First-principles data

crystal & symmetry & system & theory & electron affinity [eV] \\
\hline
VMoNbS6 & - & two-dimensional crystal & HSE06 & 5.84 \\
(010)-oriented CaCuBi surface & Pnma & 11.5 Å film & MS1 & 3.30 \\
(11-20)-oriented YZnAsO surface & R-3m & 7.8 Å film & PBEsol & 2.99 \\
SbSeO & C2 & two-dimensional crystal, 4 layers & r2SCAN+D3(BJ) & 3.65 \\